First-principles data

diamond cubic Si, defect pair of substitutional Te and substitutional C (TeSi–CSi), charge +1, C3v symmetry, local vibrational mode: the only one, 2-fold degenerate
functional: DFT (r2SCAN)
¹²C→¹³C isotope shift of the harmonic frequency for the defect's C atom: -22.1 cm^-1